According to rev-vdW-DF2, O at a subsurface interstitial site of the Ni/Si-terminated NiSi(010) surface (axes b < a < c, 1.7 O atoms/nm², most stable site 2.15 to 4.3 Å deep) (remark: metastable, as a structure with a displaced host atom lies lower) has a wavenumber ν̃ of the lowest of three localised oxygen vibrations in a static lattice of 292 cm-1, an O vib. freq. (fixed host, 2nd highest of 3 modes) of 360 cm-1 and an O local vibrational mode (LVM) frequency, highest of three, host frozen of 557 cm-1.
At the RPBE//rev-vdW-DF2 level, SiHF on the Co/Si-terminated (110) surface of CoSi₂ (remark: the same calculation in rev-vdW-DF2 missed its lab check) shows a formation energy referenced to gas-phase HF, SiH₄ and H₂ of -1.30 eV.
According to HSE06 band edges on the r2SCAN+rVV10 line-up, a polar tetragonal (P4mm) PbZr₀.₅Ti₀.₅O₃(001) slab between the (001) faces of two short-circuited nickel electrodes (film of 17 cation planes with (Zr,Ti)O₂ termination, ordered alloy, fcc Ni strained to match the film, sharp interfaces with a single domain) (remark: this method missed its lab check; carriers spilled into the film in r2SCAN+rVV10, so barriers and fields reflect a pinned band edge, not the interface) has an E_C − E_F at the interface that the polarisation points away from of 1.75 eV, a Schottky barrier for electrons Φ_Bn (P toward the contact) of 0.05 eV, a hole barrier height for polarization directed away from the interface of 1.81 eV and a Φ_p (P pointing toward the interface) of 3.50 eV.
At the HSE06 on r2SCAN geometries level, a Ga atom (neighbours O at 1.89, 1.96, 2.00 and 2.01 Å; H at 1.63 Å; nearest metal Ga at 2.96 Å; 1.63 Å from the defect) at interstitial H (charge -1; as H on metal; nearest metals Ga at 1.6 Å, Ga at 1.8 Å, Ga at 2.9 Å, Ga at 3.1 Å and In at 3.2 Å) in amorphous In-Ga oxide (In:Ga = 1:2) (remark: such values missed their lab check; a learned potential made the glass; usually not the lowest form at this charge; includes a lasting rearrangement of the glass; the sign means little, as η is near 1) shows a ⁷¹Ga quadrupole coupling C_Q (eQV_zz/h) of -11.7 MHz and an EFG asymmetry parameter η of 0.93.
At the r2SCAN+rVV10 level, the reaction Si-Si + H2S → Si-SH + H-Si of one molecule with one Si-Si bond in hydrogenated a-SiC containing 42 atom % H (Si₄₀C₄₄H₆₀ supercell) (cleaving one typical 2.47 Å bond, attacked Si center with 3 C and 1 Si ligands, leaving Si with 3 C and 1 Si, angles to the bond at the leaving atom 101°, 110° and 119°) (remark: not checked against measurements; the glass is a bond-switching model) shows a reactant complex energy with respect to the isolated molecule and the empty glass of 2.08 eV.
According to r2SCAN meta-GGA, an O atom (bonded to 2 In and 1 Ga; 2.77 Å from the defect) at an O vacancy holding two H (charge 0; as two H on metals; the missing O was bonded to 2 In and 2 Ga; nearest metals Ga at 2.2 Å, Ga at 2.2 Å, In at 2.3 Å, In at 2.8 Å and In at 3.4 Å) in amorphous In-Ga oxide (In:Ga = 1:1) (remark: not checked against measurements; a learned potential made the glass; with the core hole its sign may differ) has an initial-state ΔBE(O 1s) vs. the O mean in the defect-free film of -0.78 eV and an initial-state O 1s core-level shift (CLS) from the same atom's binding energy in the pristine structure of 0.07 eV.
At the PBEsol ΔSCF on r2SCAN+rVV10 geometries level, an S atom (bonded to 3 Ru of the surface) of adsorbed atomic S on Ru(0001), with a quarter layer of O in hcp hollows (2×2) (coverage 0.99 per nm²) shows a S 2p3/2 binding energy (referenced to the Fermi level, calibrated to one measured line) of 161.65 eV.
According to harmonic transition-state theory on RPBE//rev-vdW-DF2, on Pt(111), the step Pt(cyclo-C(CH₂)CHCHCHCH)(a) → Pt(a) + cyclo-C(CH₂)CHCHCHCH(a) has a log10 of the reverse reaction rate per site in s⁻¹ at unit coverages and 300 °C of 8.1.
At the DD-r2SCAN level, Au_Si in beta-silicon carbide (total spin moment of 2 μB in the -1 charge state and 1 μB in the -2 charge state) (remark: the spin is unsure) shows an E(-1/-2) - E_VBM of 2.34 eV and an E_CBM - E(-1/-2) of 0.26 eV.
According to optB88-vdW on rev-vdW-DF2 geometries, an ordered monolayer of C6H6O (R-OH → RO* + ½ H2, R = phenyl) on adsorbate-free RuAl(110) (packing density 3.19 molecules/nm², 2 per supercell) (remark: not checked against measurements; r2SCAN+rVV10's magnetism here may be an artefact; a ring has leant over, and binds through its carbons) has a SAM formation energy per molecule vs the unfunctionalized surface and gas-phase precursor (negative if exothermic) of -1.53 eV.
According to DD-RSH-CAM, Se_O in rhombohedral Pb₂ZrTiO₆ (PZT 50/50) (R3m) (site 9b, coordination 1 Ti + 1 Zr, d_avg = 2.05 Å) (remark: a lower state may be missing; an unsure finite-size correction) has an E(+6/0) - E_VBM of 1.59 eV and an E_CBM - E(+6/0) of 2.82 eV.
According to ωB97M-V/SMD//B3LYP-D4, the first intermediate in the aqueous cleavage of the Si-O bond of SiF3-OZr(OH)3 (a cluster model of a silicate of Zr) by HF2⁻ (3 further explicit waters, etchant at 1 mol/L, associative path; at this point: adduct) has a Wiberg bond index (WBI) for the Si-O bond to the departing group of 0.76, a charge of the central Si in Knizia's intrinsic atomic orbital scheme of 2.03 e and a leaving O atom charge (IAO) of -0.94 e.